Simulation summary

Crystal	System	Method	Remark	Energy relative to the polar phase [meV per 8-atom cell]
monolayer NbOBr2 in the NbOI2 structure	at +2% biaxial strain, in a form with the cell's two metals shifted opposite ways, on the polar form's lattice	r2SCAN+rVV10	not checked against measurements	13.69
single-layer NbOI2 with the NbOI2 structure	in a form with the cell's two metals shifted opposite ways, on its own relaxed lattice	r²SCAN	not checked against measurements	2.89